Calculations on Li4Ba3SrP4 (P-3m1) with HSE06 hybrid DFT yield a volume of 25 Å³ per atom. With HSEsol, we obtain for ZnBeSe2 (zinc beryllium selenide) (No. 31) a theoretical least direct gap of 3.43 eV, a theoretical band gap with spin-orbit coupling of 3.34 eV, a density of 4.97 g/cm³ and an energy above competing phases of 29 meV/atom. Calculations on FeAl2Te4 (I-4) with r2SCAN meta-GGA yield a largest atomic moment of 3.37 μB, a magnetisation of 0.00 T and a lead of parallel spins over the best other order of -5 meV per magnetic atom. With r2SCAN meta-GGA, we obtain for Hf3Sn2O8 (P21/c) a theoretical band gap of 1.5 eV. Calculations on a (10-10) slab of Cu2Al2Ge (copper aluminum germanide) (No. 164) with r2SCAN meta-GGA (remark: perhaps lowered by a distortion) yield a surface energy of 0.6 J/m². With HSE06 hybrid DFT, we obtain for GaCuSi2O6 (No. 15) a theoretical least direct gap of 3.92 eV and a theoretical band gap with spin-orbit coupling of 3.76 eV. Calculations on the (111) surface of Zr3O3N2 (C2) with r2SCAN meta-GGA yield a surface energy of 1.1 J/m². Calculations on a (100) slab of Mg2Sn3Se8 (magnesium tin selenide) (No. 198) with r²SCAN+rVV10 yield a surface energy of 0.3 J/m².